dissociative electron attachment to gas-phase Sn(OH)4 producing Sn(OH)3⁻ and OH | r2SCAN-D4//ωB97X-D3(BJ) (remark: not checked against measurements) | thermodynamic energy threshold E_thr at 0 K 0.72 eV
(0001)-oriented wurtzite AlN between short-circuited niobium-terminated NbN(111) electrodes, 8-cation-layer monodomain film, abrupt interfaces, NaCl-type NbN strained to match | r2SCAN+rVV10 (remark: not checked against measurements; an electrode reconstructed) | normal component of the electric field within the film (negative if directed against the polarisation) -3.0 MV/cm